When Co_Fe in Ga5Fe (I4/mcm) (1 in 8) is calculated with GGA-PBEsol, the mean density of states in a window of roughly ±0.4 eV centred on EF is 0.598 states/eV per atom, the spin polarization near EF is -16.50 % and the maximum local spin moment is 0.610 μ_B.
We ran GGA-PBEsol on Pb substituting for Si in ScAl2Si (I-4m2) (20% Pb) and found that its mean density of states in a window of roughly ±0.4 eV centred on EF is 0.370 states/eV per atom.
We ran HSE on In_Pd (next to 8 Pd and 4 Sc) in Pd6ScLa (P4/mmm) (1 in 24) and found that its mean density of states in a window of roughly ±0.4 eV centred on EF is 0.169 states/eV per atom.
We ran OFR2 on Cr2WV (Fm-3m) and found that its mean density of states in a window of roughly ±0.4 eV centred on EF is 0.602 states/eV per atom.
When Nb5O2 (I4/mmm) is calculated with MVS, the mean density of states in a window of roughly ±0.4 eV centred on EF is 0.557 states/eV per atom.
When A15 GaNb3 is calculated with MS-B86bl, the mean density of states in a window of roughly ±0.4 eV centred on EF is 1.232 states/eV per atom.
When Zr4CO (P2/m) is calculated with r²SCAN, the mean density of states in a window of roughly ±0.4 eV centred on EF is 0.721 states/eV per atom, the shear modulus (VRH average) is 54.42 GPa, the isotropic Young's modulus in the Voigt–Reuss–Hill (VRH) scheme is 145.2 GPa, the ν (Hill average) is 0.334, the polycrystalline longitudinal elastic wave velocity vl is 5.791 km s⁻¹ and the isotropic aggregate VS is 2.889 km s⁻¹.
When VGe2 (P6222) is calculated with GGA-PBEsol, the mean density of states in a window of roughly ±0.4 eV centred on EF is 0.528 states/eV per atom.
When neutral v_V (site 3 of 3) in V5KS8 (C2/m) (28-atom cell) is calculated with r²SCAN (remark: doubtful: the average over energy may be far from the value at the Fermi level itself, and can even change the other way), the mean density of states in a window of roughly ±0.4 eV centred on EF is 0.374 states/eV per atom and the spin polarization near EF is 94.14 %.
We ran HSEsol on Al4CuTi (I4/mmm) and found that its mean density of states in a window of roughly ±0.4 eV centred on EF is 0.592 states/eV per atom.
When a neutral Ru vacancy (site 1 of 4) in Ti3Ru8Al5 (I4mm) (32-atom cell) is calculated with HSE, the mean density of states in a window of roughly ±0.4 eV centred on EF is 0.415 states/eV per atom.
When In substituting for Pd in BaPdGa6 (P4/mmm) (1 in 4) is calculated with HISS, the mean density of states in a window of roughly ±0.4 eV centred on EF is 0.238 states/eV per atom.
When Hf_Sc (11-fold site) in RuSc6Te2 (P31m) (1 in 18) is calculated with rev-vdW-DF2, the mean density of states in a window of roughly ±0.4 eV centred on EF is 0.929 states/eV per atom.
We ran HISS on Cu_Ti in C15 Co2Ti (1 in 8) and found that its mean density of states in a window of roughly ±0.4 eV centred on EF is 0.743 states/eV per atom.
We ran WC on B2 CoTi and found that its mean density of states in a window of roughly ±0.4 eV centred on EF is 1.161 states/eV per atom, its spin polarization near EF is 10.49 % and its maximum local spin moment is 0.707 μ_B.
When neutral Nb_i in Nb2ZrSnS8 (P2/m) (24-atom cell) is calculated with r2SCAN+D3(BJ), the mean density of states in a window of roughly ±0.4 eV centred on EF is 0.470 states/eV per atom.
When ZnScMg2 (P4mm) is calculated with r²SCAN, the mean density of states in a window of roughly ±0.4 eV centred on EF is 0.622 states/eV per atom.
When AlNb7B6 (P-1) (far pair) is calculated with r2SCAN+D3(BJ), the mean density of states in a window of roughly ±0.4 eV centred on EF is 0.246 states/eV per atom.
When neutral V_S (next to 3 Mg and 3 Y) in Y2MgS3 (P-3m1) (24-atom cell) is calculated with HSE12s, the mean density of states in a window of roughly ±0.4 eV centred on EF is 0.242 states/eV per atom.
We ran r²SCAN on Li_Ni (site 2 of 7) in Cu3Ni13 (Amm2) (1 in 26) and found that its mean density of states in a window of roughly ±0.4 eV centred on EF is 1.054 states/eV per atom, its spin polarization near EF is -70.63 %, its total magnetic moment per cell is 16.12 μ_B and its maximum local spin moment is 0.765 μ_B.
We ran HSE on Ni2YCaAs2 (P-3m1) and found that its mean density of states in a window of roughly ±0.4 eV centred on EF is 0.257 states/eV per atom.
We ran vdW-DF2 on a neutral In vacancy in TiPt6In (P4/mmm) (32-atom cell) and found that its mean density of states in a window of roughly ±0.4 eV centred on EF is 0.629 states/eV per atom.
We ran TM on SnRh2Cr (I4/mmm) and found that its mean density of states in a window of roughly ±0.4 eV centred on EF is 0.528 states/eV per atom and its maximum local spin moment is 2.856 μ_B.
When Ni4PdLa (Cmmm) is calculated with r²SCAN, the mean density of states in a window of roughly ±0.4 eV centred on EF is 0.888 states/eV per atom, the spin polarization near EF is -57.61 % and the maximum local spin moment is 0.559 μ_B.